Calculated properties

Task: estimate the PBEsol ΔSCF on r2SCAN+rVV10 geometries result for a C atom (bonded to O and 2 C, and to Ir of the surface; C-O 1.40 Å, C-C 1.44 to 1.52 Å, C-surface Ir 2.12 Å) of intact adsorbed hexafluoroacetylacetone (enol) on bare Ir(111) (coverage 0.98 per nm²) (remark: not checked against measurements).
Answer: core-level C 1s binding-energy shift (relative to C bonded to O and 2 C in gaseous Hhfac, 1.31, 1.36 and 1.52 Å from its heavy neighbours, after adding the adsorbate-free surface's work function) -2.51 eV

Task: estimate the r2SCAN ΔSCF on r2SCAN+rVV10 geometries result for a C atom (bonded to 3 H and C) of intact adsorbed EtI on O-covered Mo(110) (0.50 ML, threefold sites, 2×1) (surface coverage 0.89 nm⁻²) (remark: not checked against measurements).
Answer: core-level C 1s binding-energy shift (relative to C bonded to 3 H and C in gaseous EtI, after adding the adsorbate-free surface's work function) -0.96 eV, initial-state part of the C 1s shift (relative to C bonded to 3 H and C in gaseous EtI, after adding the adsorbate-free surface's work function) 1.04 eV and final-state (screening) part of the C 1s shift (relative to C bonded to 3 H and C in gaseous EtI, after adding the adsorbate-free surface's work function) -2.00 eV